DFT results

We ran DFT (r2SCAN) on NbSn in P63/mmc and found that its D<sub>calc</sub> is 7.61 g/cm³, its E<sub>coh</sub> is 4.60 eV/atom and its N(E<sub>F</sub>) is 0.724 per eV per atom.
When ZnBeWMoN<sub>4</sub> in P3m1 is calculated with DFT (r2SCAN), the D<sub>calc</sub> is 8.83 g/cm³, the energy above the lowest-energy combination of other phases is 38 meV atom⁻¹ and the E<sub>coh</sub> is 5.41 eV/atom.
We ran r2SCAN+rVV10 on Bi<sub>2</sub>IrO<sub>5</sub> in P1 and found that its D<sub>calc</sub> is 10.37 g/cm³, its energy above the lowest-energy combination of other phases is 73 meV atom⁻¹, its E<sub>coh</sub> is 4.52 eV/atom and its N(E<sub>F</sub>) is 0.19 per eV per atom.
We ran r2SCAN+rVV10 on selenious anhydride in P2<sub>1</sub>/m (no spin) and found that its D<sub>calc</sub> is 3.99 g/cm³ and its E<sub>coh</sub> is 3.49 eV/atom. When SeO2 (selenolite, tetragonal, P42/mbc) is measured, the density is 4.161 g/cm³ (299 K, X-ray diffraction).
We ran r2SCAN+rVV10 on Ba<sub>2</sub>Al<sub>2</sub>Se<sub>5</sub> in Pbca and found that its D<sub>calc</sub> is 4.67 g/cm³, its energy above the lowest-energy combination of other phases is 5 meV atom⁻¹ and its E<sub>coh</sub> is 4.54 eV/atom.
When Fe<sub>2</sub>TiGa in I4/mmm is calculated with DFT (r2SCAN), the D<sub>calc</sub> is 7.16 g/cm³, the energy above the lowest-energy combination of other phases is 89 meV atom⁻¹, the E<sub>coh</sub> is 4.41 eV/atom and the N(E<sub>F</sub>) is 0.63 per eV per atom.
When YAl<sub>3</sub>S<sub>6</sub> in Cc (no spin) is calculated with r2SCAN+rVV10, the D<sub>calc</sub> is 2.67 g/cm³ and the E<sub>coh</sub> is 4.84 eV/atom.
When LiHoCdP2 in P3m1 is calculated with DFT (r2SCAN), the D<sub>calc</sub> is 5.73 g/cm³, the energy above the lowest-energy combination of other phases is 32 meV atom⁻¹ and the N(E<sub>F</sub>) is 0.04 per eV per atom.
We ran optB86b-vdW on AcInTeSe in I-4m2 and found that its D<sub>calc</sub> is 6.44 g/cm³.
When NiAs-type chromium monoselenide in P6<sub>3</sub>/mmc is calculated with DFT (r2SCAN), the D<sub>calc</sub> is 5.64 g/cm³, the energy above the lowest-energy combination of other phases is 37 meV atom⁻¹, the E<sub>coh</sub> is 3.69 eV/atom and the N(E<sub>F</sub>) is 0.31 per eV per atom. In the lab, it shows a density of 6.1 g/cm³ (hexagonal, 298 K).
When Mn<sub>2</sub>NiAl<sub>3</sub> in P4/mmm is calculated with DFT (r2SCAN), the D<sub>calc</sub> is 5.28 g/cm³, the E<sub>coh</sub> is 4.08 eV/atom and the N(E<sub>F</sub>) is 0.458 per eV per atom.
When CuAg<sub>2</sub>P in P1 is calculated with r2SCAN+rVV10, the D<sub>calc</sub> is 8.06 g/cm³, the energy above the lowest-energy combination of other phases is 56 meV atom⁻¹, the E<sub>coh</sub> is 3.52 eV/atom and the N(E<sub>F</sub>) is 0.25 per eV per atom.
When Be<sub>3</sub>In<sub>2</sub>O<sub>4</sub> in P6<sub>3</sub>/mmc is calculated with DFT (r2SCAN), the D<sub>calc</sub> is 3.88 g/cm³, the energy above the lowest-energy combination of other phases is 228 meV atom⁻¹ and the E<sub>coh</sub> is 5.16 eV/atom.
When NbPdS<sub>3</sub> in P2/m is calculated with r2SCAN+rVV10, the D<sub>calc</sub> is 5.16 g/cm³, the energy above the lowest-energy combination of other phases is 61 meV atom⁻¹, the E<sub>coh</sub> is 4.96 eV/atom and the N(E<sub>F</sub>) is 0.34 per eV per atom.
We ran DFT (r2SCAN) on Ca<sub>3</sub>RuInP<sub>4</sub> in P2<sub>1</sub>2<sub>1</sub>2 and found that its D<sub>calc</sub> is 3.74 g/cm³, its E<sub>coh</sub> is 4.09 eV/atom and its N(E<sub>F</sub>) is 0.226 per eV per atom.
When MnOs in Pm-3m is calculated with DFT (r2SCAN), the D<sub>calc</sub> is 15.13 g/cm³, the E<sub>coh</sub> is 5.73 eV/atom and the N(E<sub>F</sub>) is 0.436 per eV per atom.